Task: estimate the rev-vdW-DF2 result for CeRu2P2 (space group I4/mmm).
Answer: density of states N(E) averaged over approximately EF ± 0.2 eV 1.159 states/eV per atom

Task: estimate the r²SCAN result for the (100) surface plane of HfMoGe (space group Pnma) (10.4 Å thick film).
Answer: density of states N(E) averaged over approximately EF ± 0.2 eV 0.549 states/eV per atom

Q: What does MS-B86bl give for a thin film exposing the (100) face of SrAu5Zn (around 11 Å in thickness) (remark: doubtful)?
A: The density of states N(E) averaged over approximately EF ± 0.2 eV is 0.317 states/eV per atom.

Task: estimate the HSE result for the (001) surface plane of NiCu8 (space group I4/mmm) (3.6 Å thick film).
Answer: density of states N(E) averaged over approximately EF ± 0.2 eV 0.368 states/eV per atom

Task: estimate the HSE result for the (100) surface of CaRuCoSi2 (space group I-4m2) (10.0 Å film).
Answer: density of states N(E) averaged over approximately EF ± 0.2 eV 0.366 states/eV per atom

Q: What does GGA-PBEsol give for Zr3Cu4Al2 (space group C2/m)?
A: The density of states N(E) averaged over approximately EF ± 0.2 eV is 0.898 states/eV per atom.

Task: estimate the GGA-PBEsol result for a thin film exposing the (101) face of Ta4FeRh (around 8 Å in thickness).
Answer: density of states N(E) averaged over approximately EF ± 0.2 eV 1.143 states/eV per atom

Q: What does r²SCAN give for the (001) surface plane of MoRu6Al5 (space group Immm) (12.7 Å thick film)?
A: The density of states N(E) averaged over approximately EF ± 0.2 eV is 0.592 states/eV per atom.

Q: What does GGA-PBEsol give for the (001) surface plane of Ba8AuIn2 (space group C2/m) (15.1 Å thick film)?
A: The density of states N(E) averaged over approximately EF ± 0.2 eV is 1.212 states/eV per atom.

Task: estimate the vdW-DF-C09 result for CaLaCo4P4 (space group P4/mmm).
Answer: density of states N(E) averaged over approximately EF ± 0.2 eV 0.656 states/eV per atom, spin polarization near the Fermi level 11.81 % and maximum local spin moment 0.495 μ_B

Q: What does EV93 give for a thin film exposing the (100) face of IrNi3B2 (thickness ≈ 11 Å, indexed as {111} in the underlying cubic cell, Co substituted for the outermost Ir)?
A: The density of states N(E) averaged over approximately EF ± 0.2 eV is 0.547 states/eV per atom, the spin polarization near the Fermi level is -12.94 % and the maximum local spin moment is 1.368 μ_B.

Q: What does HSE give for the (11-20) surface plane of CoCu2Al (space group R3m) (7.8 Å thick film)?
A: The density of states N(E) averaged over approximately EF ± 0.2 eV is 0.224 states/eV per atom, the spin polarization near the Fermi level is 2.32 % and the maximum local spin moment is 1.985 μ_B.

Q: What does HSE give for the (110) surface plane of Fe4CoAl (space group P4/mmm) (7.9 Å thick film)?
A: The density of states N(E) averaged over approximately EF ± 0.2 eV is 0.292 states/eV per atom, the spin polarization near the Fermi level is -4.27 % and the maximum local spin moment is 3.259 μ_B.

Task: estimate the HSE result for the (11-20) surface plane of TaNb3C2N2 (space group P-6m2) (7.5 Å thick film).
Answer: density of states N(E) averaged over approximately EF ± 0.2 eV 0.409 states/eV per atom

Task: estimate the LDA result for Zr8Au (space group I4/mmm).
Answer: density of states N(E) averaged over approximately EF ± 0.2 eV 1.353 states/eV per atom

Q: What does r²SCAN give for the (10-10) surface plane of CuIn (space group P6/mmm) (15.3 Å thick film) (remark: doubtful)?
A: The density of states N(E) averaged over approximately EF ± 0.2 eV is 0.355 states/eV per atom.

Task: estimate the GGA-PBEsol result for the (001) surface of Ti3Cu2O (space group P4132) (10.0 Å film).
Answer: density of states N(E) averaged over approximately EF ± 0.2 eV 0.977 states/eV per atom

Q: What does LDA give for the (110) surface plane of Zr2TiNi (space group P4mm) (4.4 Å thick film)?
A: The density of states N(E) averaged over approximately EF ± 0.2 eV is 1.335 states/eV per atom.

Task: estimate the GGA-PBEsol result for a thin film exposing the (001) face of MgRuO4 (approximately 8 Å in thickness, {101}-oriented in the parent tetragonal frame, selenium in place of the outermost oxygen).
Answer: density of states N(E) averaged over approximately EF ± 0.2 eV 0.552 states/eV per atom, spin polarization near the Fermi level 31.35 % and maximum local spin moment 0.826 μ_B

Q: What does r²SCAN give for BaSrCuGe (space group R3m)?
A: The density of states N(E) averaged over approximately EF ± 0.2 eV is 0.671 states/eV per atom and the mean carrier speed at the Fermi energy is 3.128 10⁵ m/s.

Task: estimate the r²SCAN result for the (001) surface plane of HfTi4N4 (space group I4/m) (6.3 Å thick film).
Answer: density of states N(E) averaged over approximately EF ± 0.2 eV 0.364 states/eV per atom

Q: What does r²SCAN give for Ba2CoN2 (space group I4/mmm)?
A: The density of states N(E) averaged over approximately EF ± 0.2 eV is 0.195 states/eV per atom, the spin polarization near the Fermi level is 72.29 % and the maximum local spin moment is 2.137 μ_B.

Q: What does r²SCAN+D3(BJ)-ATM give for the (101) surface plane of Sr2PdIn2Sn4 (space group I4/mmm) (17.0 Å thick film)?
A: The density of states N(E) averaged over approximately EF ± 0.2 eV is 0.442 states/eV per atom.

Q: What does HSE give for the (010) surface plane of Zr2IrP (space group P21/m) (3.8 Å thick film)?
A: The density of states N(E) averaged over approximately EF ± 0.2 eV is 0.561 states/eV per atom.

Task: estimate the optB88-vdW result for the (110) surface plane of La3Ni3Ge2 (space group Cmcm) (7.8 Å thick film).
Answer: density of states N(E) averaged over approximately EF ± 0.2 eV 0.738 states/eV per atom

Task: estimate the r²SCAN result for a thin film exposing the (10-10) face of AuPd2InSn2 (thickness t ≈ 12 Å (ordered-cell indices), Pb substitution at the outermost Sn sites) (remark: doubtful: the cells may differ in a second way, such as a distortion that only some of them made, so their differences needn't come from the stated change).
Answer: density of states N(E) averaged over approximately EF ± 0.2 eV 0.329 states/eV per atom

Task: estimate the HISS+SOC result for the (010) surface plane of Au3Sb2 (space group Pbam) (16.8 Å thick film) (remark: doubtful).
Answer: density of states N(E) averaged over approximately EF ± 0.2 eV 0.312 states/eV per atom

Task: estimate the r²SCAN result for the (100) surface plane of AgIn4 (space group I4/m) (6.9 Å thick film) (remark: doubtful).
Answer: density of states N(E) averaged over approximately EF ± 0.2 eV 0.443 states/eV per atom

Q: What does r²SCAN give for a thin film exposing the (001) face of Sc2Zr2N3 (thickness t ≈ 11 Å (ordered-cell indices), Ti substitution at the outermost Zr sites)?
A: The density of states N(E) averaged over approximately EF ± 0.2 eV is 0.380 states/eV per atom, the spin polarization near the Fermi level is 15.34 % and the maximum local spin moment is 0.719 μ_B.

Q: What does r²SCAN+SOC give for the (001) surface plane of MgPd2 (space group Pnma) (4.1 Å thick film) (remark: doubtful)?
A: The density of states N(E) averaged over approximately EF ± 0.2 eV is 0.558 states/eV per atom.

Q: What does GGA-PBEsol give for the (001) surface plane of TiNi4P2 (space group P42/mnm) (5.3 Å thick film)?
A: The density of states N(E) averaged over approximately EF ± 0.2 eV is 1.050 states/eV per atom.

Q: What does N12 give for the (101) surface plane of La3Cu4P4O2 (space group I4/mmm) (7.9 Å thick film)?
A: The density of states N(E) averaged over approximately EF ± 0.2 eV is 0.277 states/eV per atom.